Calculated properties

MgYAgCu in F-43m
functional: TM
formation energy: -0.16 eV/atom

SrCO3 in R3m
functional: r2SCAN+D3(BJ)-ATM
formation energy: -2.48 eV/atom
observed: SrCO3 (strontianite, Pnma): formation enthalpy = -1218 kJ/mol (298 K)